{"formula": "MgBe2Cl6", "sg": "P-1", "xc": "DFT-LDA", "inverse absorption coefficient α⁻¹ at 30.4 nm from time-dependent density functional theory [nm]": 324.3, "inverse absorption coefficient α⁻¹ at 58.4 nm from time-dependent density functional theory [nm]": 11.5, "reflectance at a wavelength of 30.4 nm from time-dependent density functional theory [%]": 0.35, "reflectance at a wavelength of 58.4 nm from time-dependent density functional theory [%]": 9.4, "absorption length ratio L_abs(30.4 nm)/L_abs(58.4 nm)": 28.3}
{"formula": "Cs2KCoF6", "sg": "Fm-3m", "xc": "r²SCAN+rVV10", "atomic volume [A^3/atom]": 17.0}
{"formula": "RbAuI3", "sg": "C2/m, No. 12", "xc": "r²SCAN+rVV10", "splitting between the top two valence bands at the VBM [eV]": 0.44, "minimum interband spacing to the next-higher band over near-edge electron states [eV]": 2.41, "closest approach in energy of the top valence band to the next lower band around the VBM [eV]": 0.25}
{"formula": "HfTiF8", "sg": "Cmmm", "xc": "rev-vdW-DF2", "formation energy [eV/atom]": -3.58}
{"formula": "Ge2H", "sg": "R-3m, No. 166", "xc": "HSE06+D3", "atomic volume [A^3/atom]": 18.0}
{"formula": "Li4SrP2", "sg": "P63/mmc, No. 194", "xc": "r2SCAN meta-GGA", "atomic volume [A^3/atom]": 17.8}
{"formula": "CoAlO3", "sg": "R-3, No. 148", "xc": "r2SCAN meta-GGA", "optical permittivity ε_opt": 5.54, "min. optical phonon freq. (Γ point) [cm^-1]": 312, "ω_max(Γ) with LO–TO splitting [cm^-1]": 786, "mean polar phonon frequency [cm^-1]": 507}
{"formula": "LiCa3Al8", "sg": "P-4m2, No. 115", "xc": "r2SCAN meta-GGA", "CIELAB a* − b*": 9}
{"formula": "AuSb8", "sg": "P-3m1, No. 164", "xc": "r2SCAN meta-GGA", "calculated electronic band gap [eV]": 0.00}
{"formula": "half-Heusler LuNiBi", "sg": "F-43m", "xc": "r2SCAN meta-GGA", "crystal density [g/cc]": 11.47, "energy above the convex hull of competing phases [meV atom⁻¹]": -83, "cohesive energy of the solid [eV/atom]": 4.45}
{"formula": "ThTe", "sg": "P-6m2, No. 187", "xc": "r2SCAN meta-GGA", "formation energy [eV/atom]": -1.24}
{"formula": "In4Ge5Se4Br2", "sg": "R-3m, No. 166", "xc": "r²SCAN+rVV10", "B [GPa]": 31, "shear modulus of elasticity [GPa]": 18, "modulus of elasticity [GPa]": 44}
{"formula": "InSiP2N5", "sg": "P212121, No. 19", "xc": "r²SCAN with independent particles and HSE06's gap, where absorption reaches 1 per μm", "remark": "by direct transitions alone, 0.26 eV above the indirect gap", "absorption onset (α = 1 μm⁻¹) [eV]": 3.09}
{"formula": "PbBrCl", "sg": "P21/m, No. 11", "xc": "r2SCAN meta-GGA", "atomic volume [A^3/atom]": 31.6}
{"formula": "MgCuGa", "sg": "P4/nmm, No. 129", "xc": "r2SCAN meta-GGA", "formation energy [eV/atom]": -0.14}
{"formula": "2H-SrNiO3", "xc": "r²SCAN+U+rVV10", "formation energy [eV/atom]": -1.86}
{"formula": "CeBeB", "sg": "P-62m, No. 189", "xc": "r2SCAN meta-GGA", "majority-minus-minority spin polarisation of the current [%]": 0.0}
{"formula": "PdSeS", "sg": "Pca21, No. 29", "observed": "PdSeS (PdS2 type): band gap = 0.65 eV", "xc": "r2SCAN meta-GGA", "calculated electronic band gap [eV]": 0.43}
{"formula": "BiGaO3", "sg": "Cm, No. 8", "xc": "r2SCAN meta-GGA", "atomic volume [A^3/atom]": 13.0}
{"formula": "TiMoP2", "sg": "P-6m2, No. 187", "xc": "DFT (PBEsol)", "formation energy [eV/atom]": -0.99}
{"formula": "Li2Hg3PbBi4", "sg": "P4mm, No. 99", "xc": "r²SCAN+rVV10", "crystal density [g/cc]": 10.47, "cohesive energy of the solid [eV/atom]": 2.00, "density of states at the Fermi level [per eV per atom]": 0.366}
{"formula": "Sr4Bi3Te", "sg": "Pm-3m, No. 221", "xc": "r2SCAN meta-GGA", "lowest principal plasma energy [eV]": 2.64, "solar absorptance αs (flat surface) [%]": 64, "localised surface plasmon Q factor (−ε1/ε2) for 633 nm light": 0.00, "R(633 nm) [%]": 9, "luminous transmittance T_lum at a film thickness of 10 nm [%]": 81}
{"formula": "Bi2HgSe2Cl4", "sg": "C2/m, No. 12", "xc": "HSE06 hybrid DFT", "calculated electronic band gap [eV]": 2.32}
{"formula": "BaAl2F8", "sg": "I4/mmm, No. 139", "xc": "r2SCAN meta-GGA", "atomic volume [A^3/atom]": 14.5}
{"formula": "CaRhCuZn3", "sg": "P-6m2", "xc": "r2SCAN meta-GGA", "electrical resistivity due to phonon scattering at room temperature in the direction of highest conductivity, calculated with r²SCAN [μΩ cm]": 8.73, "ratio of the largest to the smallest principal resistivity calculated with r2SCAN": 2.54, "phonon contribution to the resistivity at 77 K (Ziman formula, r2SCAN meta-GGA) [μΩ cm]": 2.63, "r2SCAN relative temperature coefficient of the electron-phonon resistivity, d(ln ρ)/dT, at room temperature [% per K]": 0.353, "Drude scattering time τ at room temperature [fs]": 12.9, "ħω_p (r²SCAN) [eV]": 5.09}
{"formula": "Na2BeZnP2", "sg": "Ibam, No. 72", "xc": "r2SCAN meta-GGA", "ε(0)": 13.7}
{"formula": "TlSbF6", "sg": "R-3, No. 148", "xc": "DD-r²SCANH with spin-orbit coupling", "calculated electronic band gap [eV]": 7.57}
{"formula": "ZrNbGe2", "sg": "Cmcm, No. 63", "xc": "r2SCAN meta-GGA", "magnetization M [Bohr magnetons per atom]": 0.00}
{"formula": "Cu2Si3P5", "sg": "C2, No. 5", "xc": "PBEsol, Reuss's bound at 300 K", "PBEsol-calculated K_Reuss at room temperature [GPa]": 99.6}
{"formula": "BiGeSbO6", "sg": "P312", "xc": "a calculation of effective masses (r²SCAN on HSE06's structure, without spin-orbit coupling)", "⟨mh*⟩ (r²SCAN) [m_0]": 0.64, "electron effective mass for density of states calculations [m_0]": 0.44, "minimum directional electron effective mass [m_0]": 0.37, "electron effective mass in the heaviest direction [m_0]": 0.69, "interband spacing to the next-higher band at the electron band edge [eV]": 1.68, "hole DOS mass [m_0]": 1.01}
{"formula": "CaSnSb2", "sg": "P4/mmm, No. 123", "case": "wavelength: 633, thickness: 10", "xc": "DFT (PBEsol)", "lowest principal plasma energy [eV]": 5.03, "R(633 nm) [%]": 71, "localised surface plasmon Q factor (−ε1/ε2) for 633 nm light": 1.13, "L* colour parameter": 85, "CIELAB red–green component": 2, "b* value": 6}
{"formula": "Ba2AcAu3Si3", "sg": "Amm2", "xc": "r²SCAN+rVV10", "formation energy [eV/atom]": -0.71}